Simulation summary

optB86b-vdW run on YTaAl in P4/nmm, (100) surface, 10.1 Å film (remark: doubtful: it includes the strain energy of another functional's geometry) finished: surface energy = 1.78 J m-2
PET-OMat-S (machine-learned potential) run on AlAsGaP in P3m1, (11-20) slab, 3.9-Å-thick slab finished: surface energy = 0.54 J m-2
HSE06 hybrid DFT run on Co2Ag2Cu in C2/m, (001) surface, 5.5 Å film (remark: doubtful: it includes the strain energy of another functional's geometry) finished: surface energy = 1.10 J m-2
HSEsol run on Au4GeZn in Fddd, (010) slab, 8.9-Å-thick slab (remark: doubtful: it includes the strain energy of another functional's geometry) finished: surface energy = 1.02 J m-2
rMS-RPBEl run on CrIr in Pmma, (100) slab, 6.3-Å-thick slab (remark: doubtful: it includes the strain energy of another functional's geometry) finished: surface energy = 2.53 J m-2
HISS run on BeSe4Zn3 in R3m, (11-20) slab, 5.8-Å-thick slab (remark: doubtful: it includes the strain energy of another functional's geometry) finished: surface energy = 0.43 J m-2
MACE-MPA-0 (machine-learned potential) run on Ge4La3Pt2 in C2/m, (010) slab, 6.5-Å-thick slab finished: surface energy = 1.06 J m-2
r²SCAN+SOC run on Al3Cu2PtZr3 in P-62m, (10-10) slab, 22.7-Å-thick slab (remark: doubtful: it includes the strain energy of another functional's geometry) finished: surface energy = 2.21 J m-2